- a bilayer of GaSe-type GaInS2 (S-Ga-In-S from the bottom) on HfSe2 in AbC AbbA stacking, sites lettered from the bottom, anions in capitals, strained to a common lattice: HSE06-D3(BJ) on r2SCAN+rVV10 geometries (remark: not checked against measurements) out-of-plane potential difference (top minus bottom, in vacuum) -399.6 mV
- parallel AbC AbbA stacking of a GaSe-prototype AlSe layer on a ZrS₂ layer, sites lettered from the bottom, anions in capitals, strained to a common lattice: rev-vdW-DF2 (remark: not checked against measurements) out-of-plane potential difference (top minus bottom, in vacuum) 118.3 mV, rigid-layer shear (C) mode frequency 18.7 cm-1, rigid-layer LBM frequency 35.9 cm-1